Calculated properties

LaTa2Ir2 [I4/mmm], neutral lanthanum on the tantalum site, supercell size: 25 atoms by r²SCAN+SOC -> density of states N(E) averaged over approximately E_F ± 0.4 eV 0.571 states/eV per atom
Sc5TiRu6 [Cmmm], neutral ruthenium vacancy (next to 6 Ru, 6 Sc and 2 Ti), supercell size: 36 atoms by r2SCAN -> density of states N(E) averaged over approximately E_F ± 0.4 eV 0.707 states/eV per atom
Ta2TiNi3Al18 [C2] by r²SCAN+rVV10 -> density of states N(E) averaged over approximately E_F ± 0.4 eV 0.344 states/eV per atom
MoCrC [P3m1] by r²SCAN+rVV10 -> density of states N(E) averaged over approximately E_F ± 0.4 eV 0.689 states/eV per atom
Co2Sb3 [R-3c] by N12 (remark: doubtful: the average over energy may be far from the value at the Fermi level itself, and can even change the other way) -> density of states N(E) averaged over approximately E_F ± 0.4 eV 0.702 states/eV per atom
AgIn2 [Fm-3m], neutral In vacancy, 24-atom cell by optB88-vdW -> density of states N(E) averaged over approximately E_F ± 0.4 eV 0.392 states/eV per atom
MoFeRh14 [P4/mmm], Ag substituting for Rh (site 2 of 5), 1 in 28 by r²SCAN+rVV10 -> density of states N(E) averaged over approximately E_F ± 0.4 eV 1.022 states/eV per atom, spin polarization near E_F 1.05 %, cell spin magnetic moment 6.918 μ_B, largest single-site spin moment (m_max) 3.409 μ_B
La5Pd2Au [I4/mcm], neutral palladium vacancy, supercell size: 32 atoms by HSE06 -> density of states N(E) averaged over approximately E_F ± 0.4 eV 0.909 states/eV per atom